First-principles data

Formula; Space group; System; Functional; Remark; Result; measured
Fe2Mn2N; Cmmm, orthorhombic; -; PBEsol; -; longest center-to-vertex distance in the Mn coordination polyhedron 1.941 Å; -
NiPtMnFe; Pmmm, orthorhombic; -; PET-OMat-S (machine-learned potential); not the ground state; heat of formation -0.17 eV/atom; -
Ge2SeTe; -; sheet; MS2; -; direction-averaged hole mass m_h (harmonic mean) 0.115 m_0; -
Y4LaAs5; R-3m, rhombohedral; -; r2SCAN; -; mean atomic volume 25.7 Å³/atom; -
V2BaLiF11; I4/m, tetragonal; -; PBE+U; -; "a-axis length 8.029 Å; c-axis length 11.06 Å"; -
Ga2In3YN6; P3m1, trigonal; -; r2SCAN0; -; calculated min. direct gap 3.004 eV; -
SnSi2O6; C2, monoclinic; -; MACE-MPA-0+D3(BJ) (machine-learned potential); -; mean atomic volume 14.1 Å³/atom; -
Ca6SnO8; Fm-3m; -; PBE; doubtful: it includes the strain energy of another functional's geometry; heat of formation -2.70 eV/atom; -
SnHfO4; P-4m2, tetragonal; -; PBE; -; "a-axis length 3.597 Å; c-axis length 5.413 Å; density 8.565 g/cm³; average nearest-neighbor distance 2.051 Å"; -
ZnMgCd2Se4; P2221, orthorhombic; -; PBEsol; -; electron effective mass 0.10 m_0; -
HgLa4ZnSe8; I-4, tetragonal; -; PBEsol+U; -; calculated min. direct gap 1.407 eV; -
Zr3Ge3N8; P-6, hexagonal; -; r2SCAN; -; electron effective mass 0.35 m_0; -
Te2MoO9; Cmmm, orthorhombic; -; PBEsol; -; mean atomic volume 14.4 Å³/atom; -
Nb2C; R-3m, rhombohedral; -; PBEsol; -; calculated energy gap 0.00 eV; NbC0.5 (alloy, orthorhombic): band gap = 0 eV (a metal, no gap)
Y2Sc2AlInN6; P2/m; -; r2SCAN; -; "minimum first-shell distance around N 2.171 Å; longest center-to-vertex distance in the N coordination polyhedron 2.425 Å"; -
wurtzite HgTe; P63mc; +1.5% biaxial strain in the (11-20) plane; Stillinger-Weber (force field); -; lowest q = 0 optical phonon frequency ν_opt (minus sign if imaginary) 37.56 cm-1; -